Crystal & Space group & System & Theory & Remark & Result \\
\hline
rhombohedral ordered Zr$_{0.5}$Ti$_{0.5}$C (11-20) & R-3m & 4.8 Å thick film & GGA-PBE & - & avg. NN distance r$_{NN}$ 2.173 angstrom; distance between the top and bottom atomic planes of the slab 3.139 angstrom; smallest interatomic separation 2.132 angstrom \\
Ta3Nb & Fm-3m & neutral Ta-on-Nb antisite, 32-atom cell & GGA-PBEsol & - & average nearest-neighbor outward relaxation at the defect site 0.008 angstrom; maximum change in position of a host atom 0.016 angstrom \\
monoclinic Au3 Cu5 Sn8 & P2/m & tin-site lead (PbSn) (site 3 of 4), 1/16 substitution & r2SCAN+rVV10 & doubtful: it includes the strain energy of another functional's geometry & substitution energy E$_{sub}$ 0.29 eV \\
monoclinic Ge1 N4 Si1 Sn1 & Pm & germanium-site bismuth (BiGe) (site 1 of 2), 1/4 substitution & PW91 & doubtful & M$_{tot}$ per cell 0.332 Bohr magnetons; largest atomic spin magnetic moment 0.041 Bohr magnetons \\
C15 ScAl2 & Fd-3m & neutral Al-on-Sc antisite, 24-atom cell, Sc-rich & PET-MAD-S 1.6 (machine-learned potential) & - & energy of formation 2.65 eV \\
TaNbSb2 & Imm2 & (010) surface, 5.6 Å film & GGA-PBEsol & - & WF 4.24 eV \\
rhombohedral Al1 Ga1 O6 Y2 & R-3 & - & BLYP & - & effective mass of electrons 0.55 m0 \\
tetragonal Cl2 I1 Li3 & I4/mmm & - & PET-OMat-S (machine-learned potential) & - & volume per atom 21.0 Å³ per atom \\
Ca3BN3 & P4/mmm & (110) surface, 7.5 Å film & GGA-PBEsol & - & avg. NN distance r$_{NN}$ 1.880 angstrom; distance between the top and bottom atomic planes of the slab 5.008 angstrom; smallest interatomic separation 1.355 angstrom \\
tetragonal Co2 Rh1 Ru1 (110) & P4/mmm & 7.4 Å thick film & GGA-PBE & - & WF 4.83 eV \\
LaAg2 & Imma & Mg substituting for Ag, 1 in 16 & GGA-PBE & doubtful: it includes the strain energy of another functional's geometry & substitution energy E$_{sub}$ 0.17 eV \\
orthorhombic ordered PtGe$_{0.5}$Si$_{0.5}$ & Pmc2$_1$ & platinum-site iron (FePt) (next to 4 Ge, 4 Pt and 2 Si), 1/16 substitution & GGA-PBEsol & - & lattice constant a 3.627 angstrom; b lattice parameter 6.017 angstrom; lattice constant c 5.609 angstrom; average of the 10 shortest interatomic distances from the doping site 2.613 angstrom; volume change per atom -1.658 % \\